Computed values

Compound & Symmetry & Method & Remark & Formation energy from the elements [eV per atom] \\
\hline
La$_{2}$FeIr$_{4}$Si$_{3}$ & P$\bar{4}$m2 & PET-OMat-S (machine-learned potential) & not the ground state & -0.89 \\